Calculated properties

| compound | symmetry | case | functional | remark | energy of substitution [eV] |
|---|---|---|---|---|---|
| tantalum tetratelluride | C2/c, No. 15 | Ni-on-Ta substitution, 1 in 6 | DFT (PBEsol) | doubtful | 1.97 |
| tausonite (STO) | - | Zn-on-Ti substitution, 1 in 8 | PET-OMat-S (machine-learned potential) | - | 8.35 |
| CsCl-type nickel monoaluminide | - | Ag-on-Al substitution, 1 in 16 | DFT (PBEsol) | - | 1.69 |
| SrPtZn | P63/mmc, No. 194 | Mg-on-Zn substitution, 1 in 8 | PET-MAD-S 1.6 (machine-learned potential) | - | 0.33 |
| AgGa2AsSe2 | I-4m2, No. 119 | Ge-on-Ga substitution, 1 in 10 | DFT-LDA | doubtful: it includes the strain energy of another functional's geometry | 1.36 |
| ZnO | F-43m | Mn substituting for Zn, 1 in 27 | SOGGA | doubtful: it includes the strain energy of another functional's geometry | 0.48 |
| Sb4Te3 | C2/m | Pb substituting for Sb (site 4 of 4), 1 in 24 | r²SCAN+D3(BJ) | - | -0.65 |
| LaScAu4In2 | R-3m, No. 166 | Ag-on-Au substitution (14-fold site), 1 in 16 | DFT (r2SCAN) | - | 0.56 |
| Zr2Pd9Cu | P4/mmm, No. 123 | Ti-on-Zr substitution, 1 in 4 | DFT (PBEsol) | - | 0.73 |
| Co3Cu2Al8 | Cmmm | Ir substituting for Co (8-fold site), 1 in 6 | DFT-LDA | doubtful: it includes the strain energy of another functional's geometry | -0.82 |
| Ru2Ir9Co | P4/mmm | Rh substituting for Co, 1 in 4 | vdW-DF2 | doubtful: it includes the strain energy of another functional's geometry | -0.10 |
| Sn6SiO8 | I-4m2, No. 119 | Na-on-Sn substitution, 1 in 12 | SevenNet-l3i5 (machine-learned potential) | - | -0.50 |
| Heusler MnFe2Al | Fm-3m, No. 225 | Co-on-Mn substitution, 1 in 8 | DFT (r2SCAN) | not the ground state; doubtful | -0.79 |
| Ba5Al5Sn | P-6m2 | Hg substituting for Al (4-fold site), 1 in 20 | DFT (PBEsol) | - | -0.25 |
| Cu4TiTe4 | I-42m, No. 121 | Bi-on-Te substitution, 1 in 16 | DFT (PBEsol) | - | 1.55 |
| NaNiSO4F | C2/c, No. 15 | Ca-on-Na substitution, 1 in 4 | DFT (r2SCAN) | not the ground state | -1.36 |
| La2Pd3AuSb4 | C222, No. 21 | Si-on-Sb substitution (site 2 of 3), 1 in 12 | PET-OMat-S (machine-learned potential) | - | -0.05 |
| β-Mn3Al9Si | - | Zn-on-Al substitution (13-fold site), 1 in 18 | PET-OMat-S (machine-learned potential) | - | 0.40 |
| HfZr2B6 | P6/mmm | Ta substituting for Zr, 1 in 12 | TM | doubtful: it includes the strain energy of another functional's geometry | 0.88 |
| NbNiAl2 | P4/mmm, No. 123 | Cd-on-Al substitution, 1 in 16 | DFT (r2SCAN) | - | 1.51 |
| YV6Sn6 | P6/mmm, No. 191 | Sb-on-Sn substitution (6-fold site), 1 in 18 | vdW-DF2 | doubtful: it includes the strain energy of another functional's geometry | -0.09 |
| ordered Sn0.4375Ge0.4375Si0.125 | P3m1, No. 156 | Pb-on-Ge substitution (site 3 of 7), 1 in 21 | SOGGA | doubtful: it includes the strain energy of another functional's geometry | 0.72 |
| Sr5RhAg2 | P-1, No. 2 | Au-on-Rh substitution, 1 in 4 | hybrid DFT (HSE06) | - | -0.89 |
| GaAl5N3P3 | P3m1 | Te substituting for P (next to 4 Al), 1 in 12 | SOGGA11 | doubtful | 1.61 |